Computed values

- HCl (Pnma), at 6 gigapascals: DFT-LDA effective mass of electrons 0.51 m0
- Ca3PbSn2O9 (P-3m1): optPBE-vdW effective mass of electrons 0.17 m0
- ZnGa2O4 (Cmcm): r²SCAN effective mass of electrons 0.23 m0
- cubic CsPbBr3 (Pm-3m): GGA-PBEsol effective mass of electrons 0.19 m0
- Sr2PdH4 (I4/mmm): r²SCAN effective mass of electrons 0.43 m0
- MgIn2Se4 (P-42m): HSE effective mass of electrons 0.17 m0
- Li2Ba2SbBi (P-6m2), +4.5% shear strain between [0001] and [11-20]: GGA-PBEsol (remark: doubtful) effective mass of electrons 0.32 m0
- CsK5P2 (P3m1), with the lattice vectors of RbK5P2: r²SCAN effective mass of electrons 0.20 m0
- Lu2Cu2SrPbS6 (Amm2), under uniaxial strain of +0.75% in the [100] direction: GGA-PBEsol effective mass of electrons 0.62 m0
- H3PO4 (Cm), at 4 gigapascals: r2SCAN+D3(BJ) effective mass of electrons 0.48 m0
- La2Ti2SiO9 (C2/m): GGA-PBEsol (remark: doubtful) effective mass of electrons 2.18 m0
- AlGaWO6 (P-31c): GGA-PBEsol (remark: doubtful) effective mass of electrons 1.73 m0
- RbK7O4 (Imm2): r²SCAN effective mass of electrons 0.41 m0
- fergusonite LuNbO4 (C2/c), +2% uniaxial deformation along [010], cell otherwise fixed: r²SCAN effective mass of electrons 1.84 m0
- AgZnNbO4 (I-4), +1.5% biaxial strain in the (001) plane: GGA-PBEsol effective mass of electrons 0.61 m0
- MgSn3O4 (P4mm): r2SCAN+rVV10 effective mass of electrons 0.48 m0
- C17H22B10 (P-1), at 6 gigapascals: r2SCAN+D3(BJ) (remark: doubtful) effective mass of electrons 2.47 m0
- C10H2F2O2S2 (C2/c): rVV10 (remark: doubtful) effective mass of electrons 4.17 m0
- Rb2Au2SeS5 (C2): TPSS (remark: doubtful) effective mass of electrons 0.72 m0
- cubic K2TeBr6 (Fm-3m), -2% uniaxial strain along [001]: HSE effective mass of electrons 0.40 m0
- CdLi2SiTe4 (I-42m): TASK effective mass of electrons 0.28 m0
- Cs4BeAsP (R3m): HSE effective mass of electrons 0.32 m0
- PbSnS2 (Amm2), -1% equibiaxial strain in (001): MS0 effective mass of electrons 0.21 m0
- C16H4F6P2Se2 (P-1): rVV10 (remark: doubtful: the cell isn't fully relaxed) effective mass of electrons 3.71 m0